DFT results

DFT-PBEsol run on lithium gallium nitride (Ia3̄, No. 206), (110) biaxial strain, ε = -1% finished: static dielectric constant ε_0 = 11.2
BEEF-vdW run on PdPt₃Te₈ (R3̄m, No. 166) finished: mean atomic volume = 28.9 Å^3/atom
HSE12s+SOC run on Pt₃ZrSr₂Sb₄ (P4̄m2, No. 115) finished: D(E) averaged from about 0.2 eV below to about 0.2 eV above E_F = 0.357 states/eV per atom
MACE-MPA-0 (machine-learned potential) run on RuNb₁₁ (Immm, No. 71), uniaxially strained by -3% along [010] finished: mean atomic volume = 17.5 Å^3/atom